Task: estimate the vdW-DF2 result for Hf3Zr4N7 (Immm) (on the lattice of Hf3Ti4N7).
Answer: mean density of states in a window of roughly ±0.4 eV centred on EF 0.278 states/eV per atom